Computed values

Within r2SCAN, Na2Li2B2O5 in Cmcm is found to have a hole mass (along b) of 3.0 m_e, a hole mass (along c) of 4.0 m_e and a hole mass (along a) of 34 m_e. Within r²SCAN shifted to the HSE06 gap with spin–orbit coupling, Tl2CaP4O12 in I-4 is found to have an onset of direct absorption at 1 per μm of 5.44 eV, a calculated onset above band gap of 0.30 eV, an onset of direct absorption at 10 per μm of 5.45 eV, a direct absorption at 589 nm of 0.00 per μm and an efficiency of an ideal solar cell 0.5 μm thick by direct absorption of 0.0 %. Within r²SCAN+rVV10, Tb10B2Br15 in P-1 is found to have a mean Bader charge (Tb) of 1.61 e, a mean Bader charge (B) of -2.39 e and a mean Bader charge (Br) of -0.75 e. Within r²SCAN+U, Ti2NbO6 in P-31m is found to have an electron mass (in the ab plane) of 1.4 m_e and an electron mass (along c) of 1.2 m_e. Ba5P8 in C2/m was studied in r²SCAN+rVV10 shifted to the HSE06 gap, where its refractive index at 589 nm (along c) equals 3.51, its refractive index at 589 nm (along b) equals 3.35 and its refractive index at 589 nm (perpendicular to the bc plane) equals 3.50. Within r²SCAN+rVV10, MgAl2Te2Se2 in C2 is found to have an elastic constant (C11) of 73.2 GPa, an elastic constant (C12) of 31.2 GPa, an elastic constant (C13) of 14.3 GPa, an elastic constant (C22) of 48.0 GPa, an elastic constant (C23) of 29.9 GPa and an elastic constant (C33) of 56.5 GPa. Within r²SCAN+U+rVV10, Ra2VBr6 in P2_1/c is found to have a formation energy of -2.07 eV per atom. Cu2MgV2O8 in P2_1/c was studied in r²SCAN+U, where its field gradient Vzz (Mg) equals 1.26 ×10²¹ V/m², its field gradient's asymmetry (Mg) equals 0.70, its quadrupole coupling size (Mg) equals 6.08 MHz and its highest NQR line (Mg) equals 1.69 MHz. Na4Sc3CrSe8 in R-3m was studied in r2SCAN, where its Curie Weiss temperature equals -31 K. Within r²SCAN+rVV10, Os2NBr8 in C2/m is found to have an electron mass (at 9° from c) of 2.4 m_e, an electron mass (along b) of 3.0 m_e and an electron mass (at 9° from the normal to the bc plane) of 19 m_e. Within r2SCAN, Ti2MnCu in P4/mmm is found to have a states at the Fermi level per eV per atom of its element (Ti 3d) of 1.04, a states at the Fermi level per eV per atom of its element (Mn 3d) of 0.46 and a states at the Fermi level per eV per atom of its element (Cu 3d) of 0.24. Within r2SCAN, CaIr4P3 in P4/mmm is found to have a plasma frequency of 3.81 eV, a rms Fermi velocity of 6.39 ×10⁵ m/s, a resistivity times mean free path of 22.7 ×10⁻¹⁶ Ω m², a lowest plasma frequency of 3.35 eV, a highest plasma frequency of 4.02 eV and a resistivity times mean free path along best axis of 20.2 ×10⁻¹⁶ Ω m². Within r2SCAN, Zr6RhIn in R-3 is found to have an electrons per atom (filled shells, Zr 4d) of 3.1, a band centre from the Fermi level (filled shells, Zr 4d) of -1.56 eV, an electrons per atom (filled shells, Rh 4d) of 8.2, a band centre from the Fermi level (filled shells, Rh 4d) of -3.03 eV, an electrons per atom (filled shells, In 5s) of 1.1 and a band centre from the Fermi level (filled shells, In 5s) of -6.25 eV. Within r2SCAN, Sc3Ni8Sn in P3m1 is found to have a resistivity times mean free path along worst axis of 31.8 ×10⁻¹⁶ Ω m². TaV2Mo6 in P-1 was studied in r2SCAN, where its formation energy equals -0.08 eV per atom. Within r2SCAN, Y2FeZn in P4/mmm is found to have a nearest neighbours (Y–Fe) of 3.02 Å and a nearest neighbours (Y–Zn) of 3.09 Å. Within r2SCAN, cubic Laves phase YbIr2 is found to have an elastic constant (C11) of 292 GPa, an elastic constant (C12) of 162 GPa and an elastic constant (C44) of 99.0 GPa. Within r2SCAN, YMgRu in P2_1/c is found to have an absorption of a small sphere in water (400 to 700 nm) of 15 μm²/μm³ and an absorption of a small sphere in water (700 to 1350 nm) of 4.5 μm²/μm³. Within r2SCAN, AgGaGeO4 in I-4 is found to have a r2SCAN gap without the coupling of 1.62 eV. K2PbBi2O6 in C2/m was studied in r²SCAN shifted to the HSE06 gap, where its calculated onset above band gap equals 0.60 eV, its onset of direct absorption at 10 per μm equals 3.24 eV, its direct absorption at 589 nm equals 0.00 per μm and its efficiency of an ideal solar cell 0.5 μm thick by direct absorption equals 3.0 %. Ba2ZrRuO6 in Fm-3m was studied in r2SCAN, where its calculated band gap equals 0.00 eV. Within r2SCAN, Nb4ZnC2As in P-6m2 is found to have a nearest neighbours (Nb–C) of 2.18 Å, a nearest neighbours (Nb–As) of 2.64 Å and a nearest neighbours (Nb–Zn) of 2.84 Å. Sc2Zn17 in R-3m was studied in r2SCAN, where its interband ε2 (0.5 eV) equals 106, its interband ε2 (0.75 eV) equals 73, its interband ε2 (1 eV) equals 39, its interband ε2 (1.25 eV) equals 26, its interband ε2 (1.5 eV) equals 28 and its interband ε2 (2 eV) equals 26. La2HfN2Se2 in I4/mmm was studied in r2SCAN, where its electrons per atom (filled shells, La 5d) equals 1.4, its band centre from the valence band top (filled shells, La 5d) equals -2.88 eV, its electrons per atom (filled shells, La 4f) equals 0.2, its band centre from the valence band top (filled shells, La 4f) equals -1.88 eV, its electrons per atom (filled shells, Hf 5d) equals 2.0 and its band centre from the valence band top (filled shells, Hf 5d) equals -3.25 eV. Within r2SCAN, Sc3AgZn8 in R3m is found to have a mean Bader basin volume (Sc) of 12.2 Å³, a mean Bader basin volume (Ag) of 20.9 Å³ and a mean Bader basin volume (Zn) of 17.0 Å³. Within r2SCAN, MnNiRhAl in F-43m is found to have an electrons per atom (filled shells, Al 3p) of 2.5 and a band centre from the Fermi level (filled shells, Al 3p) of -3.98 eV. Ba4PbTeBr2 in P2/m was studied in r²SCAN+rVV10, where its volume equals 41.5 Å³ per atom. Within r2SCAN, SrPt5As2 in Immm is found to have an interband ε2 (3 eV) of 10 and an interband ε2 (5 eV) of 6.8. Sr4MgRh3O12 in Im-3m was studied in r2SCAN, where its unscreened plasma energy of free electrons equals 2.49 eV, its lowest plasmon equals 1.14 eV, its width of clear window above plasmon equals 0.00 eV, its sunlight absorbed by an opaque piece equals 62 %, its daylight through a 10 nm film equals 57 % and its mean interband ε2 from 800 to 2500 nm equals 15. Li(NH3)2Br in C2/c was studied in r²SCAN+rVV10, where its electron mass (at 5° from the normal to the bc plane) equals 0.42 m_e, its electron mass (at 5° from c) equals 0.48 m_e and its electron mass (along b) equals 0.53 m_e. Y2Ru5Al9 in I4/mmm was studied in r2SCAN, where its interband ε2 (3 eV) equals 13 and its interband ε2 (5 eV) equals 11. Ca2AgAu2 in P4/mbm was studied in r2SCAN, where its states at the Fermi level per eV per atom of its element (Ca 3d) equals 0.28, its states at the Fermi level per eV per atom of its element (Ag 4d) equals 0.024 and its states at the Fermi level per eV per atom of its element (Au 5d) equals 0.031.